C16H12AgClN2O4S (space group No. 2) was studied in r2SCAN+rVV10, where its Bader volume averaged over Cl sites equals 5.4 Å^3.

Na3YbBr6 (space group No. 5) was studied in r2SCAN+rVV10, where its Bader volume averaged over Na sites equals 9.4 Å^3, its Bader volume averaged over Yb sites equals 14.7 Å^3 and its Bader volume averaged over Br sites equals 41.5 Å^3.

CsNaPdSb2 (space group No. 63) was studied in r2SCAN+rVV10, where its Bader volume averaged over Cs sites equals 37.2 Å^3, its Bader volume averaged over Na sites equals 11.1 Å^3, its Bader volume averaged over Pd sites equals 24.6 Å^3 and its Bader volume averaged over Sb sites equals 42.0 Å^3.

Li4TeO5 (space group No. 2) was studied in r²SCAN, where its Bader volume averaged over Li sites equals 3.0 Å^3, its Bader volume averaged over Te sites equals 8.4 Å^3 and its Bader volume averaged over O sites equals 14.2 Å^3.

FrGdO2 (space group No. 194) was studied in r²SCAN, where its Bader volume averaged over Fr sites equals 31.6 Å^3, its Bader volume averaged over Gd sites equals 15.4 Å^3 and its Bader volume averaged over O sites equals 16.2 Å^3.

Within r²SCAN, MgRh4Se8 (space group No. 216) is found to have a Bader volume averaged over Mg sites of 7.0 Å^3, a Bader volume averaged over Rh sites of 15.6 Å^3 and a Bader volume averaged over Se sites of 27.4 Å^3.

CsMn(CO3)2 (space group No. 2) was studied in r2SCAN+U, where its Bader volume averaged over Cs sites equals 36.0 Å^3, its Bader volume averaged over Mn sites equals 8.1 Å^3, its Bader volume averaged over C sites equals 3.2 Å^3 and its Bader volume averaged over O sites equals 14.6 Å^3.

Ti3MoPd2 (space group No. 65) was studied in r²SCAN, where its Bader volume averaged over Ti sites equals 10.3 Å^3, its Bader volume averaged over Mo sites equals 20.5 Å^3 and its Bader volume averaged over Pd sites equals 20.9 Å^3.

Within r2SCAN+rVV10, C7H4N4O3Zn (space group No. 14) is found to have a Bader volume averaged over Zn sites of 11.3 Å^3, a Bader volume averaged over C sites of 6.9 Å^3, a Bader volume averaged over O sites of 16.5 Å^3, a Bader volume averaged over N sites of 13.5 Å^3 and a Bader volume averaged over H sites of 5.6 Å^3.

CaMgNiGe2 (space group No. 119) was studied in r²SCAN, where its Bader volume averaged over Ca sites equals 13.9 Å^3, its Bader volume averaged over Mg sites equals 5.8 Å^3, its Bader volume averaged over Ni sites equals 18.5 Å^3 and its Bader volume averaged over Ge sites equals 27.1 Å^3.

Ag2CrF6 (space group No. 2) was studied in r2SCAN+U, where its Bader volume averaged over Ag sites equals 18.0 Å^3, its Bader volume averaged over Cr sites equals 6.6 Å^3 and its Bader volume averaged over F sites equals 13.1 Å^3.

CdSbAt (space group No. 11) was studied in r2SCAN+rVV10, where its Bader volume averaged over Cd sites equals 26.0 Å^3, its Bader volume averaged over Sb sites equals 37.5 Å^3 and its Bader volume averaged over At sites equals 53.4 Å^3.

VRh4Zn2In (space group No. 123) was studied in r²SCAN, where its Bader volume averaged over V sites equals 9.3 Å^3, its Bader volume averaged over Rh sites equals 16.9 Å^3, its Bader volume averaged over Zn sites equals 10.9 Å^3 and its Bader volume averaged over In sites equals 14.0 Å^3.

Within r²SCAN, CaMgCu (space group No. 189) is found to have a Bader volume averaged over Ca sites of 15.5 Å^3, a Bader volume averaged over Mg sites of 12.2 Å^3 and a Bader volume averaged over Cu sites of 40.3 Å^3.

Sr2AgAs2 (space group C2/m) was studied in r2SCAN+rVV10, where its Bader volume averaged over Sr sites equals 20.0 Å^3, its Bader volume averaged over Ag sites equals 24.5 Å^3 and its Bader volume averaged over As sites equals 33.7 Å^3.

ordered LaIr2Sn1.5Ge0.5 (space group No. 115) was studied in r²SCAN, where its Bader volume averaged over La sites equals 21.7 Å^3, its Bader volume averaged over Ir sites equals 24.3 Å^3, its Bader volume averaged over Sn sites equals 18.3 Å^3 and its Bader volume averaged over Ge sites equals 16.5 Å^3.